DFT results

At the HSE06 ΔSCF on r²SCAN+rVV10 geometries level, a surface Ga atom (bonded to 3 As, and to Cl of the adsorbate; 0.4 Å below the adsorbate-free surface's top heavy atom) beside reacted SiH2Cl2 (split into ClH2Si (on As) and Cl (on Ga)) on bare In0.5Ga0.5As(110) (coverage 0.69 per nm²) (remark: its lab check passed, but had no case like this; the alloy is an ordered stand-in; its calibration, in a metal, may not carry over; other products may be lower) shows an EB(Ga 2p3/2) (adsorbate-free surface E_vac = 0, calibrated to one experimental line) of 1121.94 eV.